Computed values

CsPtS2O8 (P-1)
functional: r²SCAN
averaged Cs self-IFC: 31 N/m
averaged Pt self-IFC: 470 N/m
averaged S self-IFC: 1122 N/m
averaged O self-IFC: 359 N/m